rVV10 gives ordered W$_{0.5}$Mo$_{0.5}$O$_3$ (space group P2$_1$/m) (under biaxial strain of -2% in the (001) plane) (remark: doubtful) an elastic strain energy of 9.503 meV per atom.
MEAM (force field) predicts that Mn$_3$Fe$_3$Ni$_4$ (space group P4/mmm) (uniaxial strain ∥ [110]: +1.2%) has an elastic strain energy of 0.421 meV per atom and an applied uniaxial stress (σ > 0 for tension) of 0.983 GPa.
PBE+D3(BJ) predicts that 4H-SiC (under biaxial strain of +0.5% in the (10$\bar{1}$0) plane) has an elastic strain energy of 0.897 meV per atom and an average in-plane stress (tensile positive) of 2.717 GPa.
PET-MAD-S 1.6 (machine-learned potential) gives Sr$_2$Cu$_3$InO$_7$ (space group Pmmm) (uniaxial strain ∥ [001]: +1%) an elastic strain energy of 0.604 meV per atom and an applied uniaxial stress (σ > 0 for tension) of 1.583 GPa.